Simulation summary

Crystal  Symmetry  Case  Functional  Smallest-magnitude principal value of the ¹⁷O hyperfine tensor [MHz]  ¹⁷O principal hyperfine coupling constant (middle by magnitude) [MHz]  Largest-magnitude principal value of the ¹⁷O hyperfine tensor [MHz]  Core-polarization contribution to the ¹⁷O isotropic hyperfine coupling constant [MHz]
monoclinic HfO₂  P2₁/c, monoclinic  Ba substituting for Hf complexed with Sn substituting for Hf (Ba(Hf)–Sn(Hf)), charge -1, spin 1/2, about C1 symmetry, nucleus: O with 3 Hf at 2.05 to 2.11 Å, 2.61 Å from the atom with the most spin  DFT-HSE06  -3.23  -3.39  -17.3  3.67